1. Tl2MoS4 (space group Pnma): r2SCAN+rVV10 mean refractive index change per unit pressure 112.69 10⁻³ per GPa, maximum stress-optic constant C 92 per TPa, maximum acousto-optical figure of merit n⁶p²/(ρv³) for longitudinal sound waves 712.37 10⁻¹⁵ s³/kg, maximum Brillouin figure of merit n⁷p²/(ρv) 5012.7 10⁻⁹ m² s/kg
2. K3TeSeSBr (space group Pm): r2SCAN meta-GGA mean refractive index change per unit pressure 47.65 10⁻³ per GPa, maximum acousto-optical figure of merit n⁶p²/(ρv³) for longitudinal sound waves 122.77 10⁻¹⁵ s³/kg, maximum Brillouin figure of merit n⁷p²/(ρv) 1360.9 10⁻⁹ m² s/kg
3. SnRb2Br2F2 (space group Pnma, orthorhombic): r2SCAN+rVV10 mean refractive index change per unit pressure 39.75 10⁻³ per GPa, maximum stress-optic constant C 24.6 per TPa, maximum acousto-optical figure of merit n⁶p²/(ρv³) for longitudinal sound waves 46.47 10⁻¹⁵ s³/kg, maximum Brillouin figure of merit n⁷p²/(ρv) 394.8 10⁻⁹ m² s/kg
4. K4Te3S3 (space group P1, triclinic): r2SCAN+rVV10 mean refractive index change per unit pressure 118.03 10⁻³ per GPa, maximum stress-optic constant C 108.15 per TPa, maximum acousto-optical figure of merit n⁶p²/(ρv³) for longitudinal sound waves 678.22 10⁻¹⁵ s³/kg, maximum Brillouin figure of merit n⁷p²/(ρv) 13222 10⁻⁹ m² s/kg
5. layered antiperovskite Na4OI2: r2SCAN+rVV10 mean refractive index change per unit pressure 12.42 10⁻³ per GPa, maximum stress-optic constant C 4.42 per TPa, maximum acousto-optical figure of merit n⁶p²/(ρv³) for longitudinal sound waves 3.99 10⁻¹⁵ s³/kg, maximum Brillouin figure of merit n⁷p²/(ρv) 88.0 10⁻⁹ m² s/kg
6. Rb3As9P2 (space group Pbcn): r2SCAN+rVV10 mean refractive index change per unit pressure 130.28 10⁻³ per GPa, maximum stress-optic constant C 197.27 per TPa, maximum acousto-optical figure of merit n⁶p²/(ρv³) for longitudinal sound waves 436.80 10⁻¹⁵ s³/kg, maximum Brillouin figure of merit n⁷p²/(ρv) 5366.3 10⁻⁹ m² s/kg
7. Al2CuNaTe4 (space group I-4, tetragonal): r2SCAN+rVV10 mean refractive index change per unit pressure 1.00 10⁻³ per GPa, maximum stress-optic constant C 62.9 per TPa, maximum acousto-optical figure of merit n⁶p²/(ρv³) for longitudinal sound waves 11.44 10⁻¹⁵ s³/kg, maximum Brillouin figure of merit n⁷p²/(ρv) 113.4 10⁻⁹ m² s/kg
8. BiKO2 (space group C2/c, monoclinic): r2SCAN meta-GGA mean refractive index change per unit pressure 31.05 10⁻³ per GPa, maximum stress-optic constant C 39.84 per TPa, maximum acousto-optical figure of merit n⁶p²/(ρv³) for longitudinal sound waves 65.88 10⁻¹⁵ s³/kg, maximum Brillouin figure of merit n⁷p²/(ρv) 645.9 10⁻⁹ m² s/kg
9. Fr4SF2 (space group Cmmm, orthorhombic): r2SCAN+rVV10 mean refractive index change per unit pressure 31.73 10⁻³ per GPa, maximum stress-optic constant C 53.97 per TPa, maximum acousto-optical figure of merit n⁶p²/(ρv³) for longitudinal sound waves 104.95 10⁻¹⁵ s³/kg, maximum Brillouin figure of merit n⁷p²/(ρv) 734 10⁻⁹ m² s/kg
10. SnNa2Cl4 (space group Fmm2, orthorhombic): r2SCAN+rVV10 mean refractive index change per unit pressure 64.85 10⁻³ per GPa, maximum stress-optic constant C 86.59 per TPa, maximum acousto-optical figure of merit n⁶p²/(ρv³) for longitudinal sound waves 256.60 10⁻¹⁵ s³/kg, maximum Brillouin figure of merit n⁷p²/(ρv) 5992 10⁻⁹ m² s/kg
11. NbAsO4 (space group Pna21, orthorhombic): r2SCAN meta-GGA mean refractive index change per unit pressure 16.85 10⁻³ per GPa, maximum stress-optic constant C 55.88 per TPa, maximum acousto-optical figure of merit n⁶p²/(ρv³) for longitudinal sound waves 35.85 10⁻¹⁵ s³/kg, maximum Brillouin figure of merit n⁷p²/(ρv) 1723.4 10⁻⁹ m² s/kg
12. In4LaRbI8 (space group I-4, tetragonal): r2SCAN+rVV10 mean refractive index change per unit pressure 95.34 10⁻³ per GPa, maximum stress-optic constant C 63.32 per TPa, maximum acousto-optical figure of merit n⁶p²/(ρv³) for longitudinal sound waves 415.08 10⁻¹⁵ s³/kg, maximum Brillouin figure of merit n⁷p²/(ρv) 3238 10⁻⁹ m² s/kg
13. LaKTe2 (space group R-3m, rhombohedral): r2SCAN+rVV10 mean refractive index change per unit pressure 29.41 10⁻³ per GPa, maximum stress-optic constant C 16.08 per TPa, maximum acousto-optical figure of merit n⁶p²/(ρv³) for longitudinal sound waves 31.75 10⁻¹⁵ s³/kg, maximum Brillouin figure of merit n⁷p²/(ρv) 642 10⁻⁹ m² s/kg
14. KCsI2 (space group P4/mmm, tetragonal): r2SCAN meta-GGA mean refractive index change per unit pressure 43.78 10⁻³ per GPa, maximum stress-optic constant C 29.49 per TPa, maximum acousto-optical figure of merit n⁶p²/(ρv³) for longitudinal sound waves 38.64 10⁻¹⁵ s³/kg, maximum Brillouin figure of merit n⁷p²/(ρv) 298.5 10⁻⁹ m² s/kg
15. YOI (space group P4/nmm): r2SCAN+rVV10 mean refractive index change per unit pressure 38.02 10⁻³ per GPa, maximum stress-optic constant C 22.27 per TPa, maximum acousto-optical figure of merit n⁶p²/(ρv³) for longitudinal sound waves 144.16 10⁻¹⁵ s³/kg, maximum Brillouin figure of merit n⁷p²/(ρv) 584 10⁻⁹ m² s/kg
16. VCuAg2O4 (space group P1, triclinic): r2SCAN+rVV10 mean refractive index change per unit pressure 17.11 10⁻³ per GPa, maximum stress-optic constant C 36.2 per TPa, maximum acousto-optical figure of merit n⁶p²/(ρv³) for longitudinal sound waves 35.08 10⁻¹⁵ s³/kg, maximum Brillouin figure of merit n⁷p²/(ρv) 1650.4 10⁻⁹ m² s/kg
17. Sr2ErNbO6 (space group P21/c): r2SCAN+rVV10 mean refractive index change per unit pressure 0.68 10⁻³ per GPa, maximum stress-optic constant C 4.70 per TPa, maximum acousto-optical figure of merit n⁶p²/(ρv³) for longitudinal sound waves 0.34 10⁻¹⁵ s³/kg, maximum Brillouin figure of merit n⁷p²/(ρv) 27.6 10⁻⁹ m² s/kg
18. Bi2O3 (space group C2/c, monoclinic): r2SCAN+rVV10 mean refractive index change per unit pressure 38.16 10⁻³ per GPa, maximum stress-optic constant C 16.75 per TPa, maximum acousto-optical figure of merit n⁶p²/(ρv³) for longitudinal sound waves 107.60 10⁻¹⁵ s³/kg, maximum Brillouin figure of merit n⁷p²/(ρv) 944.9 10⁻⁹ m² s/kg
19. Mg2HgZnTe4 (space group I-4): r2SCAN+rVV10 mean refractive index change per unit pressure -3.92 10⁻³ per GPa, maximum stress-optic constant C 36.94 per TPa, maximum acousto-optical figure of merit n⁶p²/(ρv³) for longitudinal sound waves 11.61 10⁻¹⁵ s³/kg, maximum Brillouin figure of merit n⁷p²/(ρv) 20.4 10⁻⁹ m² s/kg
20. Ti2PbSrTl4S8 (space group P2, monoclinic): r2SCAN+rVV10 mean refractive index change per unit pressure 45.61 10⁻³ per GPa, maximum acousto-optical figure of merit n⁶p²/(ρv³) for longitudinal sound waves 127.27 10⁻¹⁵ s³/kg, maximum Brillouin figure of merit n⁷p²/(ρv) 2009 10⁻⁹ m² s/kg
21. NbBO4 (space group I41/amd): r2SCAN+rVV10 mean refractive index change per unit pressure -1.55 10⁻³ per GPa, maximum stress-optic constant C 7.81 per TPa, maximum acousto-optical figure of merit n⁶p²/(ρv³) for longitudinal sound waves 0.84 10⁻¹⁵ s³/kg, maximum Brillouin figure of merit n⁷p²/(ρv) 127 10⁻⁹ m² s/kg
22. GaIn3S4 (space group Pm, monoclinic): r2SCAN+rVV10 mean refractive index change per unit pressure 79.86 10⁻³ per GPa, maximum stress-optic constant C 27.85 per TPa, maximum acousto-optical figure of merit n⁶p²/(ρv³) for longitudinal sound waves 298.51 10⁻¹⁵ s³/kg, maximum Brillouin figure of merit n⁷p²/(ρv) 3817 10⁻⁹ m² s/kg
23. Ga5SmNd2O12 (space group I41/acd, tetragonal): r2SCAN meta-GGA mean refractive index change per unit pressure -0.84 10⁻³ per GPa, maximum stress-optic constant C 3.15 per TPa, maximum acousto-optical figure of merit n⁶p²/(ρv³) for longitudinal sound waves 0.39 10⁻¹⁵ s³/kg, maximum Brillouin figure of merit n⁷p²/(ρv) 1.8 10⁻⁹ m² s/kg
24. Cs2HgSiTe4 (space group C2): r2SCAN+rVV10 mean refractive index change per unit pressure 140.92 10⁻³ per GPa, maximum stress-optic constant C 102.49 per TPa, maximum acousto-optical figure of merit n⁶p²/(ρv³) for longitudinal sound waves 860.40 10⁻¹⁵ s³/kg, maximum Brillouin figure of merit n⁷p²/(ρv) 4373 10⁻⁹ m² s/kg
25. LaOI (space group P4/nmm): r2SCAN+rVV10 mean refractive index change per unit pressure 47.87 10⁻³ per GPa, maximum stress-optic constant C 30.74 per TPa, maximum acousto-optical figure of merit n⁶p²/(ρv³) for longitudinal sound waves 230.70 10⁻¹⁵ s³/kg, maximum Brillouin figure of merit n⁷p²/(ρv) 655 10⁻⁹ m² s/kg
26. Na3SbSe3 (space group P213, cubic): r2SCAN+rVV10 mean refractive index change per unit pressure 66.31 10⁻³ per GPa, maximum stress-optic constant C 27.85 per TPa, maximum acousto-optical figure of merit n⁶p²/(ρv³) for longitudinal sound waves 124.67 10⁻¹⁵ s³/kg, maximum Brillouin figure of merit n⁷p²/(ρv) 1948 10⁻⁹ m² s/kg
27. HgSiN2 (space group I-42d, tetragonal): r2SCAN meta-GGA mean refractive index change per unit pressure -6.62 10⁻³ per GPa, maximum stress-optic constant C 6.43 per TPa, maximum acousto-optical figure of merit n⁶p²/(ρv³) for longitudinal sound waves 9.85 10⁻¹⁵ s³/kg, maximum Brillouin figure of merit n⁷p²/(ρv) 456.1 10⁻⁹ m² s/kg
28. CuCsTeS3 (space group P213, cubic): r2SCAN+rVV10 mean refractive index change per unit pressure 91.04 10⁻³ per GPa, maximum stress-optic constant C 64.2 per TPa, maximum acousto-optical figure of merit n⁶p²/(ρv³) for longitudinal sound waves 224.58 10⁻¹⁵ s³/kg, maximum Brillouin figure of merit n⁷p²/(ρv) 2867.9 10⁻⁹ m² s/kg
29. Cs4Te3S3 (space group P1, triclinic): r2SCAN+rVV10 mean refractive index change per unit pressure 126.34 10⁻³ per GPa, maximum stress-optic constant C 153.2 per TPa, maximum acousto-optical figure of merit n⁶p²/(ρv³) for longitudinal sound waves 1226.28 10⁻¹⁵ s³/kg, maximum Brillouin figure of merit n⁷p²/(ρv) 8491 10⁻⁹ m² s/kg
30. TiTe2O6 (space group P21, monoclinic): r2SCAN+rVV10 mean refractive index change per unit pressure 34.33 10⁻³ per GPa, maximum stress-optic constant C 30.83 per TPa, maximum acousto-optical figure of merit n⁶p²/(ρv³) for longitudinal sound waves 89.10 10⁻¹⁵ s³/kg, maximum Brillouin figure of merit n⁷p²/(ρv) 1433.4 10⁻⁹ m² s/kg
31. Cs4OCl2 (space group Cmmm, orthorhombic): r2SCAN+rVV10 mean refractive index change per unit pressure 48.07 10⁻³ per GPa, maximum stress-optic constant C 44.17 per TPa, maximum acousto-optical figure of merit n⁶p²/(ρv³) for longitudinal sound waves 64.72 10⁻¹⁵ s³/kg, maximum Brillouin figure of merit n⁷p²/(ρv) 458 10⁻⁹ m² s/kg
32. Cs4OAt2 (space group Pbam, orthorhombic): r2SCAN+rVV10 mean refractive index change per unit pressure 66.18 10⁻³ per GPa, maximum stress-optic constant C 37.69 per TPa, maximum acousto-optical figure of merit n⁶p²/(ρv³) for longitudinal sound waves 123.10 10⁻¹⁵ s³/kg, maximum Brillouin figure of merit n⁷p²/(ρv) 486 10⁻⁹ m² s/kg